First-principles data

compound & case & theory & remark & infrared intensity (per cell, field normal to the surface) [km/mol] \\
\hline
clean Si(111)-2×2 with adatoms & band of the scissor of SiH2 bonded to C and Si (one mode per cell) at the reacting site after the step SiH3CH3(g) → SiH2CH3* + H* (at an adatom and the nearest rest atom (bare Si and bare Si)), supercell cross-section 1.5 nm² & rev-vdW-DF2 & not checked against measurements; the product may have lower forms & 1.7 \\